DFT results

Zr3S2Se2Te2 (No. 164), (0001) in-plane biaxial strain of -1%
functional: LAK
calculated bandgap energy: 0.0 eV